Compound, Symmetry, Theory, Formation energy [eV per atom]
Sc2S, P6_3mc, MS-B86bl, -1.21
strontium pyroantimonate, C2/m, r²SCAN, -2.18
Ni2Co7Y3, R-3m, SevenNet-0 (machine-learned potential), -0.22
ZnBa3O4, Amm2, HSE06, -2.18